LAK on r2SCAN geometries run on amorphous InGaZnO4 quenched at 3 K/ps, In atom (bonded to 6 O; 3.98 Å from the defect) at interstitial H (charge +1; as a hydroxyl; nearest metals Zn at 2.3 Å, In at 2.7 Å, In at 2.7 Å, In at 2.8 Å and Zn at 3.0 Å) (remark: such values missed their lab check, which had only other elements; a learned potential made the glass) finished: ¹¹⁵In nuclear quadrupole coupling constant (C_Q) = 180 MHz